First-principles data

crystal; symmetry; case; method; result
IrUB3; P6_3/mmc, hexagonal; 193Ir nuclear gamma resonance (NGR) spectrum; r²SCAN; Ir isomer shift relative to Ir metal 0.16 mm/s
GaPd6Te; P4/mmm, tetragonal; -; r²SCAN; "real part of the dielectric function at 633 nm -7.0; ε_2 at 633 nm 34"
WMg2CuO6; P1, triclinic; -; r²SCAN; "density-of-states mass of conduction electrons 17 m_e; N_c at room temperature 1.8e+21 cm⁻³; energy separation to the next conduction band of the same spin 1.98 eV; hole effective mass 1.8 m_e; m_h* (DOS) 4.1 m_e; effective DOS N_v (T = 300 K) 2.1e+20 cm⁻³"
Fe3MnO5; Cmcm, orthorhombic; -; HSE06; calculated bandgap energy 1.71 eV
ordered WTe0.5Se1.5; P-6m2, hexagonal; -; r2SCAN+rVV10; "energy above the hull (EAH) 33 meV/atom; cohesion energy 5.02 eV atom⁻¹; ρ 9.29 g cm⁻³; formation energy per atom including spin-orbit coupling -0.430 eV atom⁻¹"
Be4LiP3; R-3m, rhombohedral; -; r²SCAN; ΔE_f -0.44 eV atom⁻¹
Cr3GeC2; P63/mmc; -; r²SCAN; "modulus of rigidity (G) 90.4 GPa; elastic modulus (E) 226 GPa; Poisson's ratio 0.25; ρ 6.41 g cm⁻³; hydrostatic bulk modulus 151 GPa; universal elastic anisotropy (A_U) 0.01"
Fe2La2O3S2; I4/mmm, tetragonal; -; r2SCAN shifted to the HSE06 gap; "direct optical absorption onset E_onset at 1 μm⁻¹ 3.27 eV; calculated absorption edge offset above E_g 0.22 eV; direct optical absorption onset E_onset at 10 μm⁻¹ 3.32 eV; direct optical absorption coefficient α at λ = 589 nm 0.00 per μm; ideal PCE at 0.5 μm absorber thickness (direct transitions only) 2.0 %"